[r2SCAN meta-GGA] Pt3AuZn4 [P4/mmm], +1.5% uniaxial strain along [100]: volume = 14.6 Å³ per atom
[HSE06 hybrid DFT] monoclinic Cu2GeSn3O6 [No. 8]: calculated smallest direct gap = 1.412 eV
[SevenNet-l3i5 (machine-learned potential)] Al4AsSb3 [R3m]: lowest optical phonon at the zone centre (negative if imaginary) = 39.18 cm⁻¹
[PET-MAD-S 1.6 (machine-learned potential)] triclinic LiRbH2Br2Cl2 [No. 1]: volume = 25.5 Å³ per atom
[PET-OMat-S (machine-learned potential)] Ti2Nb3Co5 [P4/mmm]: bulk modulus = 182 GPa
[r2SCAN meta-GGA] cubic Zr4BN3 [No. 221], at 2 GPa: lattice constant a = 4.643 Å, density = 6.930 g/cm³, mean distance to the nearest neighbour = 2.322 Å, shortest distance from N to its first shell of neighbours = 2.322 Å, longest distance from N to its first shell of neighbours = 2.322 Å, change in volume = -0.835 %
[MACE-MPA-0 (machine-learned potential)] tetragonal Ir2FeHf [No. 123]: lowest optical phonon at the zone centre (negative if imaginary) = 70.74 cm⁻¹
[GFN1-xTB (tight binding)] Pd6Se [R-3m], +1% uniaxial strain along [1-100]: energy relative to the unstrained cell = 0.156 meV/atom, uniaxial stress, positive in tension = 0.181 GPa
[HSE06 hybrid DFT] monoclinic ZnAuLi3 [No. 15], on the lattice of Pd3AuZn: density of states within about 0.2 eV of the Fermi level = 0.294 states/eV per atom
[PET-OMat-S (machine-learned potential)] tetragonal Rh6NbHf3Y2 [No. 107]: formation energy = -0.76 eV per atom
[DFT-LDA] LaTi2B2 [I4/mmm]: density of states within about 0.2 eV of the Fermi level = 0.778 states/eV per atom
[GGA-PBEsol] rhombohedral In3AlCd2S8 [No. 166]: elastic Debye temperature = 282.5 K
[GGA-PBEsol] orthorhombic Ga3Cd [No. 65], -2% uniaxial strain along [010] (remark: doubtful: it relaxed to a cell whose proportions differ from the given one's by over 8%): density of states within about 0.2 eV of the Fermi level = 0.352 states/eV per atom, mean Fermi velocity = 11.92 10⁵ m/s, energy relative to the unstrained cell = 0.390 meV/atom, uniaxial stress, positive in tension = -0.295 GPa
[GGA-PBEsol] tetragonal MgB2O4 [No. 87]: formation energy = -2.48 eV per atom
[PET-OMat-S (machine-learned potential)] K2CrSe2 [Ibam] (remark: not the ground state; without LO-TO splitting): highest zone-center phonon frequency = 215 cm⁻¹
[rev-vdW-DF2] hexagonal Bi2In [No. 191], +1.6% uniaxial strain along [1-100], other dimensions held: density of states within about 0.2 eV of the Fermi level = 0.527 states/eV per atom
[r2SCAN-L] Nb3Al2 [P4/mbm]: density of states within about 0.2 eV of the Fermi level = 0.404 states/eV per atom
[SG4] tetragonal CuPt5Si [No. 123]: density of states within about 0.2 eV of the Fermi level = 0.804 states/eV per atom, shear modulus (Hill average) = 83.65 GPa, Young's modulus (Hill average) = 225.4 GPa, elastic constant C11 = 332.7 GPa, elastic constant C12 = 219.6 GPa, elastic constant C13 = 198.6 GPa
[GGA-PBEsol] rhombohedral TaAl2NaO6 [No. 148] (remark: doubtful): mean electron effective mass = 1.73 electron masses
[PET-OMat-S (machine-learned potential)] monoclinic CoPd2TiSi4 [No. 6]: formation energy = -0.44 eV per atom
[DFT-LDA] Pd3Cu7 [C2/m], +2.4% uniaxial strain along [001], other dimensions held: calculated band gap = 0.00 eV
[MS-PBEl] monoclinic In2KTlO2 [No. 8] (remark: doubtful: it includes the strain energy of another functional's geometry): formation energy = -0.83 eV per atom
[GGA-PBEsol] TaNb6Co6 [R-3m]: formation energy = -0.24 eV per atom
[GW (G₀W₀@r2SCAN)] S [C2221]: calculated band gap = 2.96 eV [expt.: S (orthorhombic, Fddd): band gap = 2.6 eV]
[GGA-PBEsol] orthorhombic PbSrGeSe4 [No. 40]: volume = 27.8 Å³ per atom
[r2SCAN meta-GGA] rhombohedral Al4CuNi2 [No. 166]: lattice constant a = 3.819 Å, lattice constant c = 24.64 Å, density = 4.624 g/cm³, mean distance to the nearest neighbour = 2.406 Å
[r2SCAN+D3(BJ)] hexagonal FeN3O3Br [No. 186]: formation energy = -0.27 eV per atom
[HSE12s] orthorhombic WVB4 [No. 51]: volume = 8.1 Å³ per atom
[SevenNet-0 (machine-learned potential)] rhombohedral ZnHgO2 [No. 166], -2.4% biaxial strain in the (10-10) plane (remark: doubtful: a label or description may not fit the structure that was computed): energy relative to the unstrained cell = 11.47 meV/atom, mean in-plane stress, positive in tension = -3.551 GPa
[PBEsol+DMFT] AgNaMnTe2 [F222]: largest lasting moment of a d shell in the paramagnet = 4.737 μB, largest instantaneous moment of a d shell = 4.765 μB
[PET-OMat-S (machine-learned potential)] orthorhombic Sn2Si11C [No. 44]: formation energy = 0.23 eV per atom
[rVV10] C14H16P2S6 [P-1], at 4 GPa (remark: doubtful: the cell isn't fully relaxed): volume = 9.9 Å³ per atom